First-principles data

tetragonal SrC2 (strontium dicarbide) [P42/mnm, #136] by GW (G0W0@r2SCAN) -> calculated min. direct gap 4.889 eV
rhombohedral RbNaPtH2 [R3m, #160] by MACE-MPA-0+D3(BJ) (machine-learned potential) (remark: without LO-TO splitting) -> maximum zone-center phonon frequency (no LO-TO splitting) 2154 cm^-1